DFT results

At the HSE06 on r2SCAN geometries level, a Ga atom (bonded to 4 O; 3.07 Å from the defect) at an O vacancy holding one H (charge +1; as H on metal; the missing O was bonded to 1 In, 1 Ga and 1 Zn; nearest metals Zn at 2.0 Å, Ga at 2.0 Å, In at 2.5 Å, Ga at 2.7 Å and Ga at 3.1 Å) in InGaZnO<sub>4</sub> with an amorphous structure (remark: such values missed their lab check; a learned potential made the glass) shows a C_Q(⁷¹Ga) of 19.1 MHz.
At the HSE06 on r2SCAN geometries level, a Ga atom (bonded to 5 O; 3.47 Å from the defect) at an O vacancy holding one H (charge +1; as H on metal; the missing O was bonded to 3 Ga; nearest metals Ga at 1.7 Å, Ga at 2.5 Å, Ga at 2.6 Å, Ga at 3.6 Å and Ga at 3.6 Å) in Ga<sub>2</sub>O<sub>3</sub> with an amorphous structure (remark: such values missed their lab check; a learned potential made the glass; includes a lasting rearrangement of the glass; the sign means little, as η is near 1) shows a C_Q(⁷¹Ga) of 10.4 MHz.